Ba2ZnGe2O7 in P-421m, electrons
functional: r²SCAN + spin-orbit coupling
Seebeck coefficient at 300 K (doping 1e+18 per cm³): -374 μV/K
Seebeck coefficient at 300 K (doping 1e+19 per cm³): -186 μV/K
Seebeck coefficient at 300 K (doping 1e+20 per cm³): -55 μV/K